Computed values

formula; space group; method; net magnetic moment μ [μB/atom]
CsCdZn3Ga3Al2Te3Se9; P1; r2SCAN+rVV10; 0.00
Na2Mg2NiAl22Ti2O41; C2/m; r²SCAN; 0.00